Q: What does r2SCAN+rVV10//rev-vdW-DF2 give for scission of SiH3CH3* into CH3* and SiH3* on Si-terminated MoSi2 (112) in its tetragonal form, precovered with 6.5 Br atoms per nm² (surface cell area 1.24 nm²) (remark: not checked against measurements; the surface itself rearranges; the layer rearranges into a higher form than its reference, and a lower one may exist; the layer has a lower arrangement that the search missed)?
A: The reaction energy (each species adsorbed separately) is -0.24 eV.

Q: What does HISS give for N on Si's site with added H near the interface of pseudomorphic Si0.75Ge0.25 on Si(001) (at a depth of 0.3 Å in the Si from interface 1) (remark: one site in one model; not checked against measurements)?
A: The binding energy (positive if bound) relative to a free H atom (charge 0 before and after) is 3.02 eV, the binding energy (positive if bound) relative to a free H atom (Fermi level at the VBM of Si0.75Ge0.25) is 2.87 eV, the binding energy (positive if bound) relative to a free H atom (Fermi level at mid-gap of Si0.75Ge0.25) is 3.02 eV and the binding energy (positive if bound) relative to a free H atom (Fermi level at the CBM of Si0.75Ge0.25) is 2.76 eV.

Task: estimate the RPBE//rev-vdW-DF2 result for the reaction CH3CH2OH* → CH3CH2O* + H* on Mo(110) precovered with 2.9 (CH3)3CN per nm² (1.75 nm² cell).
Answer: reverse activation barrier from the separately adsorbed products 1.66 eV

Task: estimate the optB88-vdW//rev-vdW-DF2 result for the reaction Ir(Me-amd)(CO)2* → Ir(CH3NC(CH3)NCH2)(CO)2* + H* on Ir(111) precovered with 5.6 CO per nm² (1.61 nm² cell, Me-amd: N,N'-dimethylacetamidinate) (remark: the same calculation in rev-vdW-DF2 missed its lab check on clean surfaces' barriers; it binds differently on the clean surface).
Answer: energy of the transition state less that on the clean surface, both relative to the gas 1.25 eV

Task: estimate the LAK on r2SCAN geometries result for an O atom (bonded to 2 In and 1 Ga; 2.99 Å from the defect) at an O vacancy (charge +2; the missing O was bonded to 3 In and 1 Ga; nearest metals Ga at 2.3 Å, In at 2.3 Å, In at 2.4 Å, In at 2.7 Å and Ga at 2.9 Å) in a-InGaO (In:Ga = 1:2) (remark: such values missed their lab check; a learned potential made the glass).
Answer: quadrupole coupling C_Q of ¹⁷O 4.79 MHz

Q: What does RPBE on r2SCAN geometries give for Ge diffusing by the vacancy mechanism in MoN (molybdenum mononitride) [Pnma] (replacing molybdenum, paired with a molybdenum vacancy, axes b < c < a, rich limits from the pure elements or spontaneous vacancy formation, competing compounds not considered) (remark: the same calculation in r2SCAN missed its lab check; the perfect host can distort, which makes this less sure; a structure wasn't relaxed in its final electronic state; diffusion in real samples may be far faster)?
A: The activation energy of diffusion with equilibrium vacancies (Mo-rich) is 2.34 eV and the activation energy of diffusion with equilibrium vacancies (N-rich) is 1.90 eV.

Q: What does optB88-vdW on rev-vdW-DF2 geometries give for an ordered monolayer of the phosphonic acid C4H11O3P (R-PO(OH)2 → RPO3H* + H*, R = butyl, H* on a surface anion) on bare tetragonal SrTiO3(001), SrO-ended (remark: this kind of calculation missed its lab check; at one density or more, protons moved, so the layer isn't quite the equation's product; at one density or more, includes a rearrangement of the surface)?
A: The packing density with the lowest energy per molecule (out of 2.2, 3.3 and 4.95) is 2.20 molecules/nm².

Task: estimate the DD-PBE0 on HSE06 geometries result for Ca_Hf–Ta_Hf in baddeleyite-type hafnium(IV) oxide (charge -2, spin 1/2, about C1 symmetry, nucleus: Ta with 7 O at 1.96 to 2.26 Å, part of the defect and with the most spin) (remark: transition-metal guests' couplings missed their lab check; much of the isotropic part may be the PAW potential's error; the PAW potential made test molecules' isotropic parts too large; the orbital term is left out, and may be large; the isotropic part lacks core polarization).
Answer: isotropic ¹⁸¹Ta hyperfine coupling a -530 MHz

Task: estimate the r2SCAN meta-GGA result for a Zn atom (neighbours O at 1.93, 1.95 and 2.18 Å; H at 1.60 Å; nearest metal Zn at 2.82 Å; 1.6 Å from the defect) at interstitial H (charge -1; as H on metal; nearest metals Zn at 1.6 Å, Zn at 1.8 Å, In at 2.6 Å, Ga at 3.1 Å and Ga at 3.4 Å) in amorphous oxide with a metal composition of In:Ga:Zn = 2:3:1 (remark: not checked against measurements; a learned potential made the glass; usually not the lowest form at this charge; includes a lasting rearrangement of the glass; without the cell's charged background, about 0.2 eV higher per unit of positive charge; with the core hole its sign may differ).
Answer: initial-state Zn 1s binding-energy shift (relative to its element's mean in the defect-free film) 1.12 eV and initial-state Zn 1s binding-energy shift (relative to the same atom without the defect) 1.13 eV

Task: estimate the r2SCAN on HSE06 geometries result for Ir on Al's site in α-Al2O3 [R-3c] (charge +3, spin 3/2, about C3 symmetry).
Answer: net spin on all the Al atoms 0.04 electrons, net spin on all the Ir atoms 1.44 electrons and net spin on all the O atoms 1.52 electrons

Q: What does r2SCAN meta-GGA give for Si (Fd-3m) with Be on 0.781% of the Si sites (3.9×10²⁰ cm⁻³) (periodic array of neutral dopants, at the undoped r2SCAN lattice)?
A: The mean linear lattice strain if the cell were freed is -0.089 % and the linear lattice strain per dopant density is -2.30 Å³.

Q: What does r2SCAN ΔSCF give for an In atom (neighbours O at 2.01, 2.07, 2.13, 2.15 and 2.30 Å; nearest metal Ga at 3.03 Å; 2.38 Å from the defect) at an O vacancy (charge +2; the missing O was bonded to 3 In and 1 Ga; nearest metals In at 2.4 Å, In at 2.5 Å, Ga at 2.7 Å, In at 2.7 Å and Ga at 3.2 Å) in amorphous In-Ga oxide (In:Ga = 1:1) (remark: not checked against measurements; a learned potential made the glass; the structure isn't a minimum in HSE06; without the cell's charged background, about 0.2 eV higher per unit of positive charge)?
A: The core-level In 3d binding-energy shift (relative to its element's mean in the defect-free film) is 0.19 eV.

Q: What does r2SCAN meta-GGA give for a Si vacancy near the interface of SiO2 on the polar faces of 4H-SiC (model 4) (SiC side of interface 2 between C-face 4H-SiC(000-1) and SiO2, depth 6.4 Å, site with bonds to 4 C) (remark: one site in one model; the defect moves or rebonds away from this site; a broken-symmetry spin state; the same calculation in HSE06 missed its lab check)?
A: The effective correlation energy U (charge +1) is 0.73 eV, the effective correlation energy U (charge 0) is -0.36 eV and the effective correlation energy U (charge -1) is 0.83 eV.

Q: What does ωB97M-V/SMD//B3LYP-D4 give for Si-Si bond oxidation by H2O2 in water (silicon cluster model Si(SiH3)(OH)2-SiH3) (1 M etchant, +4 explicit H2O, multi-step oxidation) (remark: this method missed its lab check; the change with temperature is unreliable)?
A: The Gibbs energy barrier at 80 °C (largest rise from the reactants or any minimum reached first) is 100.4 kJ/mol and the log10 of the Eyring rate per bond in s⁻¹ (80 °C, 1 mol/L of etchant) is -2.0.

Q: What does dielectric-dependent range-separated hybrid r2SCAN give for NO on S's site in free-standing monolayer 1T-SnS2 (remark: a further charge may be stable)?
A: The most stable charge with Fermi level in mid gap is 0.00 e, the highest stable charge is 1 e and the lowest stable charge is -1 e.

Q: What does PBEsol on rescaled r2SCAN geometries give for diffusion of interstitial C in CoTi [Pm-3m] (remark: not checked against measurements; run without spin, though r2SCAN and PBEsol would make the crystal ferromagnetic; the whole cell distorts at a saddle, so it may depend much on the cell's size; reaching this path from the most stable site may cost more)?
A: The migration barrier for diffusion in three dimensions (without zero-point energy) is 1.72 eV and the migration barrier for diffusion in three dimensions (with zero-point energy from r2SCAN) is 1.67 eV.